According to DFT-r2SCAN, a Ga atom (bonded to 4 O at 1.83 to 1.91 Å) (the higher in coupling of 2 such) in Ga2O3 with an amorphous structure (no defects, quench #5) (remark: such values missed their lab check; a learned potential made the glass) has a gallium-71 quadrupolar coupling C_Q of 15.3 MHz and an asymmetry parameter of the nuclear quadrupole interaction of 0.18. At the HSE06 on r2SCAN geometries level, a Ga atom (bonded to 5 O; 2.86 Å from the defect) at an O vacancy holding two H (charge 0; as two H on metals; the missing O was bonded to 1 In, 1 Ga and 1 Zn; nearest metals Zn at 2.1 Å, Ga at 2.2 Å, In at 2.6 Å, Ga at 2.8 Å and Zn at 3.1 Å) in amorphous In-Ga-Zn-O (In:Ga:Zn = 1:4:1) (remark: such values missed their lab check; a learned potential made the glass) shows a gallium-71 quadrupolar coupling C_Q of -12.7 MHz. At the HSE06 on r2SCAN geometries level, a Ga atom (bonded to 4 O; 2.06 Å from the defect) at an O vacancy (charge +2; the missing O was bonded to 2 Ga and 1 Zn; nearest metals Zn at 1.5 Å, Ga at 2.1 Å, Ga at 2.9 Å, Zn at 3.1 Å and Ga at 3.3 Å) in amorphous Ga-Zn-O with Ga:Zn = 1:1 (remark: such values missed their lab check; a learned potential made the glass; includes a lasting rearrangement of the glass) shows a gallium-71 quadrupolar coupling C_Q of 15.7 MHz. According to DFT-r2SCAN, a Ga atom (bonded to 5 O; 3.68 Å from the defect) at an O vacancy holding one H (charge +1; as H on metal; the missing O was bonded to 3 Ga and 1 Zn; nearest metals Ga at 1.7 Å, Ga at 2.1 Å, Ga at 2.3 Å, Zn at 2.8 Å and Ga at 3.5 Å) in amorphous Ga-Zn-O with Ga:Zn = 5:1 (remark: such values missed their lab check; a learned potential made the glass) has a gallium-71 quadrupolar coupling C_Q of 13.9 MHz and an asymmetry parameter of the nuclear quadrupole interaction of 0.41. At the HSE06 on r2SCAN geometries level, a Ga atom (with a share of the trapped electrons; neighbours O at 1.91, 1.94, 1.96 and 2.05 Å; nearest metal Zn at 2.59 Å; 1.55 Å from the defect) at an O vacancy (charge 0; the missing O was bonded to 2 Ga and 1 Zn; nearest metals Zn at 1.5 Å, Ga at 1.6 Å, Ga at 1.8 Å, Ga at 3.1 Å and Ga at 3.3 Å) in amorphous Ga-Zn-O with Ga:Zn = 2:1 (remark: such values missed their lab check; a learned potential made the glass; the sign means little, as η is near 1) shows a gallium-71 quadrupolar coupling C_Q of -11.4 MHz and an asymmetry parameter of the nuclear quadrupole interaction of 0.91. At the DFT-r2SCAN level, a Ga atom (neighbours O at 1.81, 1.82 and 1.83 Å; H at 1.74 Å; nearest metal Ga at 2.90 Å; 1.74 Å from the defect) at an O vacancy holding one H (charge +1; as H on metal; the missing O was bonded to 1 In and 2 Ga; nearest metals Ga at 1.9 Å, Ga at 1.9 Å, In at 2.4 Å, In at 3.4 Å and Ga at 3.5 Å) in amorphous In-Ga-O with In:Ga = 1:1 (remark: such values missed their lab check; a learned potential made the glass) shows a gallium-71 quadrupolar coupling C_Q of 21.1 MHz and an asymmetry parameter of the nuclear quadrupole interaction of 0.63. At the LAK on r2SCAN geometries level, a Ga atom (bonded to 4 O; 3.45 Å from the defect) at interstitial H (charge -1; as H on metal; nearest metals Ga at 1.5 Å, In at 2.3 Å, Ga at 2.3 Å, Ga at 3.5 Å and Ga at 3.5 Å) in amorphous In-Ga oxide (In:Ga = 1:5) (remark: such values missed their lab check; a learned potential made the glass; usually not the lowest form at this charge; includes a lasting rearrangement of the glass) shows a gallium-71 quadrupolar coupling C_Q of 29.2 MHz. At the HSE06 on r2SCAN geometries level, a Ga atom (bonded to 5 O; 3.47 Å from the defect) at an O vacancy with two H 3.5 and 4.1 Å away (charge 0; as two H on metals; the missing O was bonded to 1 In and 2 Ga; the metals nearest to the vacant site are Ga at 2.0 Å, In at 2.0 Å, Ga at 2.3 Å, In at 3.0 Å and In at 3.5 Å) in amorphous In-Ga-O with In:Ga = 1:2 (remark: such values missed their lab check; a learned potential made the glass) shows a gallium-71 quadrupolar coupling C_Q of 14.5 MHz.